Computed values

Calculations on BiSn2Ni6Sb [Pmm2] with GGA-PBEsol yield a ΔHf of -0.1 eV per atom.

With HSE06, we obtain for ZrSc2MgO6 [P21/c] a calculated smallest direct gap of 5.796 eV.

Calculations on SnHgK2Cl6 [P4/mmm] with PBE+SOC yield a density of states within about 0.2 eV of the Fermi energy of 0.064 states/eV per atom.

With GGA-PBE, we obtain for HgCdSe2 [Pmn21] a bulk modulus B of 44 GPa.

Calculations on PtZrS2Se2 [Pm] with HSEsol yield a calculated smallest direct gap of 1.310 eV.

With PET-OMat-S (machine-learned potential), we obtain for Pt3CoSi8 [R-3m] a wavenumber of the lowest-lying optical phonon at the Brillouin zone centre (negative if imaginary) of 20.31 cm^-1.

Calculations on BaCaTi2O6 [P4/mmm] (+1.8% shear strain between [110] and [001]) with GGA-PBE yield a strain energy per atom of 0.464 meV atom⁻¹ and a shear component of the stress tensor of 1.342 GPa.

Calculations on Co7Sn4 [P-6m2] with GGA-PBEsol (remark: doubtful: it includes the strain energy of another functional's geometry) yield a ΔHf of 0.1 eV per atom.